Simulation summary

orthorhombic Rb2PuCl5 (Pnma, orthorhombic) by HSE06 hybrid DFT => calculated energy gap 3.48 eV